compound; symmetry; theory; result
Cs2Pt3O8; C2/m; r²SCAN; "plasma frequency 0.45 eV; rms Fermi velocity 1.39 ×10⁵ m/s; resistivity times mean free path 383 ×10⁻¹⁶ Ω m²; lowest plasma frequency 0.03 eV; highest plasma frequency 0.75 eV; resistivity times mean free path along best axis 145 ×10⁻¹⁶ Ω m²"
PdSi; P4/nmm; r²SCAN; "plasma frequency 5.45 eV; rms Fermi velocity 8.38 ×10⁵ m/s; resistivity times mean free path 15.0 ×10⁻¹⁶ Ω m²; lowest plasma frequency 5.17 eV; highest plasma frequency 5.96 eV; resistivity times mean free path along best axis 11.8 ×10⁻¹⁶ Ω m²"
bcc Cr; -; r²SCAN; "plasma frequency 1.98 eV; rms Fermi velocity 4.31 ×10⁵ m/s; resistivity times mean free path 57.3 ×10⁻¹⁶ Ω m²"
ZrCo4Sn6; I-42m; r²SCAN; "plasma frequency 2.62 eV; rms Fermi velocity 3.17 ×10⁵ m/s; resistivity times mean free path 23.9 ×10⁻¹⁶ Ω m²; lowest plasma frequency 2.58 eV; highest plasma frequency 2.70 eV; resistivity times mean free path along best axis 21.6 ×10⁻¹⁶ Ω m²"
ordered Mg1.5Zn0.5Cu; P4/mmm; r²SCAN; "plasma frequency 8.00 eV; rms Fermi velocity 11.8 ×10⁵ m/s; resistivity times mean free path 9.57 ×10⁻¹⁶ Ω m²; lowest plasma frequency 7.87 eV; highest plasma frequency 8.06 eV; resistivity times mean free path along best axis 9.38 ×10⁻¹⁶ Ω m²"
La2Ni4AlSi; P-3m1; r²SCAN; "plasma frequency 4.32 eV; rms Fermi velocity 4.12 ×10⁵ m/s; resistivity times mean free path 12.0 ×10⁻¹⁶ Ω m²; lowest plasma frequency 2.90 eV; highest plasma frequency 4.88 eV; resistivity times mean free path along best axis 9.65 ×10⁻¹⁶ Ω m²"
AuZn3; Pm-3n; r²SCAN; "plasma frequency 4.73 eV; rms Fermi velocity 6.79 ×10⁵ m/s; resistivity times mean free path 17.1 ×10⁻¹⁶ Ω m²"
HfV2Mo; Immm; r²SCAN; "plasma frequency 3.96 eV; rms Fermi velocity 3.12 ×10⁵ m/s; resistivity times mean free path 10.8 ×10⁻¹⁶ Ω m²; lowest plasma frequency 3.08 eV; highest plasma frequency 5.05 eV; resistivity times mean free path along best axis 6.64 ×10⁻¹⁶ Ω m²"
LaCuAgZn3; P-6m2; r²SCAN; "plasma frequency 5.12 eV; rms Fermi velocity 6.27 ×10⁵ m/s; resistivity times mean free path 12.5 ×10⁻¹⁶ Ω m²; lowest plasma frequency 4.96 eV; highest plasma frequency 5.42 eV; resistivity times mean free path along best axis 11.9 ×10⁻¹⁶ Ω m²"
Ti4InC; Cmcm; r²SCAN; "plasma frequency 2.04 eV; rms Fermi velocity 1.96 ×10⁵ m/s; resistivity times mean free path 24.6 ×10⁻¹⁶ Ω m²; lowest plasma frequency 1.69 eV; highest plasma frequency 2.46 eV; resistivity times mean free path along best axis 17.1 ×10⁻¹⁶ Ω m²"
V7Sn; I4/mmm; r²SCAN; "plasma frequency 3.00 eV; rms Fermi velocity 2.33 ×10⁵ m/s; resistivity times mean free path 14.0 ×10⁻¹⁶ Ω m²; lowest plasma frequency 2.28 eV; highest plasma frequency 3.31 eV; resistivity times mean free path along best axis 11.7 ×10⁻¹⁶ Ω m²"
MoPd9Ag2; P4/mmm; r²SCAN; "plasma frequency 3.51 eV; rms Fermi velocity 2.96 ×10⁵ m/s; resistivity times mean free path 13.8 ×10⁻¹⁶ Ω m²; lowest plasma frequency 3.22 eV; highest plasma frequency 3.65 eV; resistivity times mean free path along best axis 13.7 ×10⁻¹⁶ Ω m²"
Ta6W5Rh; Immm; r²SCAN; "plasma frequency 5.21 eV; rms Fermi velocity 6.20 ×10⁵ m/s; resistivity times mean free path 11.9 ×10⁻¹⁶ Ω m²; lowest plasma frequency 4.83 eV; highest plasma frequency 5.58 eV; resistivity times mean free path along best axis 10.7 ×10⁻¹⁶ Ω m²"
Y3Al3Si2; Cmcm; r²SCAN; "plasma frequency 2.93 eV; rms Fermi velocity 4.21 ×10⁵ m/s; resistivity times mean free path 25.1 ×10⁻¹⁶ Ω m²; lowest plasma frequency 2.87 eV; highest plasma frequency 2.98 eV; resistivity times mean free path along best axis 23.6 ×10⁻¹⁶ Ω m²"
ZrGaSb; Fdd2; r²SCAN; "plasma frequency 4.47 eV; rms Fermi velocity 7.19 ×10⁵ m/s; resistivity times mean free path 18.4 ×10⁻¹⁶ Ω m²; lowest plasma frequency 4.37 eV; highest plasma frequency 4.64 eV; resistivity times mean free path along best axis 16.5 ×10⁻¹⁶ Ω m²"
BaCrN2; Cmce; r²SCAN; "plasma frequency 1.24 eV; rms Fermi velocity 2.34 ×10⁵ m/s; resistivity times mean free path 83.9 ×10⁻¹⁶ Ω m²; lowest plasma frequency 0.28 eV; highest plasma frequency 2.09 eV; resistivity times mean free path along best axis 30.7 ×10⁻¹⁶ Ω m²"
Mn4PdS8; C2/m; r²SCAN; "plasma frequency 1.61 eV; rms Fermi velocity 2.37 ×10⁵ m/s; resistivity times mean free path 49.6 ×10⁻¹⁶ Ω m²; lowest plasma frequency 1.06 eV; highest plasma frequency 1.92 eV; resistivity times mean free path along best axis 38.3 ×10⁻¹⁶ Ω m²"
Ba3La2YTe6; C2/m; r2SCAN+rVV10; "plasma frequency 3.45 eV; rms Fermi velocity 5.83 ×10⁵ m/s; resistivity times mean free path 24.9 ×10⁻¹⁶ Ω m²; lowest plasma frequency 3.24 eV; highest plasma frequency 3.56 eV; resistivity times mean free path along best axis 23.5 ×10⁻¹⁶ Ω m²"
MoFe14Ge; Cmmm; r²SCAN; "plasma frequency 3.26 eV; rms Fermi velocity 2.80 ×10⁵ m/s; resistivity times mean free path 15.0 ×10⁻¹⁶ Ω m²; lowest plasma frequency 2.47 eV; highest plasma frequency 3.63 eV; resistivity times mean free path along best axis 11.9 ×10⁻¹⁶ Ω m²"
SrRh2Si; Pmmn; r²SCAN; "plasma frequency 3.02 eV; rms Fermi velocity 4.22 ×10⁵ m/s; resistivity times mean free path 24.3 ×10⁻¹⁶ Ω m²; lowest plasma frequency 2.01 eV; highest plasma frequency 3.61 eV; resistivity times mean free path along best axis 18.3 ×10⁻¹⁶ Ω m²"
Y2ScInN; P4/mmm; r²SCAN; "plasma frequency 2.99 eV; rms Fermi velocity 3.92 ×10⁵ m/s; resistivity times mean free path 21.7 ×10⁻¹⁶ Ω m²; lowest plasma frequency 2.95 eV; highest plasma frequency 3.01 eV; resistivity times mean free path along best axis 21.5 ×10⁻¹⁶ Ω m²"
Ga6Sn; P4/nbm; r²SCAN; "plasma frequency 6.18 eV; rms Fermi velocity 9.02 ×10⁵ m/s; resistivity times mean free path 12.4 ×10⁻¹⁶ Ω m²; lowest plasma frequency 6.08 eV; highest plasma frequency 6.23 eV; resistivity times mean free path along best axis 12.3 ×10⁻¹⁶ Ω m²"
SrAgGa6; P4/mmm; r²SCAN; "plasma frequency 5.23 eV; rms Fermi velocity 8.76 ×10⁵ m/s; resistivity times mean free path 16.8 ×10⁻¹⁶ Ω m²; lowest plasma frequency 3.58 eV; highest plasma frequency 5.89 eV; resistivity times mean free path along best axis 13.5 ×10⁻¹⁶ Ω m²"
CoAlIrO6; P-31c; r2SCAN+U; "plasma frequency 0.77 eV; rms Fermi velocity 1.40 ×10⁵ m/s; resistivity times mean free path 122 ×10⁻¹⁶ Ω m²; lowest plasma frequency 0.68 eV; highest plasma frequency 0.80 eV; resistivity times mean free path along best axis 115 ×10⁻¹⁶ Ω m²"
Ba8SrPd4; C2/m; r²SCAN; "plasma frequency 1.68 eV; rms Fermi velocity 3.07 ×10⁵ m/s; resistivity times mean free path 56.5 ×10⁻¹⁶ Ω m²; lowest plasma frequency 1.36 eV; highest plasma frequency 1.94 eV; resistivity times mean free path along best axis 42.8 ×10⁻¹⁶ Ω m²"
Y2Cu2Al3; C2/m; r²SCAN; "plasma frequency 3.64 eV; rms Fermi velocity 4.82 ×10⁵ m/s; resistivity times mean free path 19.4 ×10⁻¹⁶ Ω m²; lowest plasma frequency 2.88 eV; highest plasma frequency 3.98 eV; resistivity times mean free path along best axis 16.3 ×10⁻¹⁶ Ω m²"
YMg2Pt4Al; R-3m; r²SCAN; "plasma frequency 5.39 eV; rms Fermi velocity 7.23 ×10⁵ m/s; resistivity times mean free path 13.3 ×10⁻¹⁶ Ω m²; lowest plasma frequency 4.44 eV; highest plasma frequency 5.81 eV; resistivity times mean free path along best axis 11.7 ×10⁻¹⁶ Ω m²"
Y6IrTe2; P-62m; r2SCAN+rVV10; "plasma frequency 1.80 eV; rms Fermi velocity 2.12 ×10⁵ m/s; resistivity times mean free path 35.6 ×10⁻¹⁶ Ω m²; lowest plasma frequency 1.38 eV; highest plasma frequency 2.44 eV; resistivity times mean free path along best axis 20.5 ×10⁻¹⁶ Ω m²"
Ba4InGa; P4/mmm; r2SCAN+rVV10; "plasma frequency 2.65 eV; rms Fermi velocity 4.50 ×10⁵ m/s; resistivity times mean free path 33.7 ×10⁻¹⁶ Ω m²; lowest plasma frequency 1.60 eV; highest plasma frequency 3.04 eV; resistivity times mean free path along best axis 25.2 ×10⁻¹⁶ Ω m²"
Lu2Ni3B6; Cmmm; r²SCAN; "plasma frequency 3.42 eV; rms Fermi velocity 3.60 ×10⁵ m/s; resistivity times mean free path 17.1 ×10⁻¹⁶ Ω m²; lowest plasma frequency 2.78 eV; highest plasma frequency 3.71 eV; resistivity times mean free path along best axis 14.2 ×10⁻¹⁶ Ω m²"
Mn5Si; P4/mmm; r²SCAN; "plasma frequency 3.47 eV; rms Fermi velocity 3.29 ×10⁵ m/s; resistivity times mean free path 14.5 ×10⁻¹⁶ Ω m²; lowest plasma frequency 2.66 eV; highest plasma frequency 3.81 eV; resistivity times mean free path along best axis 12.0 ×10⁻¹⁶ Ω m²"
PdGeTe; Pca2_1; r²SCAN; "plasma frequency 1.65 eV; rms Fermi velocity 4.04 ×10⁵ m/s; resistivity times mean free path 77.0 ×10⁻¹⁶ Ω m²; lowest plasma frequency 1.54 eV; highest plasma frequency 1.80 eV; resistivity times mean free path along best axis 64.3 ×10⁻¹⁶ Ω m²"